Simulation summary

Calculations on CaFSe (C2/m) with AM05 yield an electron effective mass m* of 0.77 m0.